Ba<sub>3</sub>SnS<sub>4</sub> (Pmm2)
functional: AM05
lowest optical phonon at the zone centre (negative if imaginary): 41.88 cm⁻¹

Y<sub>6</sub>BiO<sub>12</sub> (R-3), -0.8% [0001] uniaxial strain
functional: PBEsol
volume: 13.7 Å³/atom

CoNi<sub>7</sub> (Fm-3m), lattice fixed to that of CoIr<sub>7</sub>
functional: HSE06
calculated band gap: 0.00 eV

Cd<sub>4</sub>S<sub>2</sub>SeTe (R3m), +0.75% [1-100] uniaxial strain
functional: r2SCAN0+SOC
volume: 28.2 Å³/atom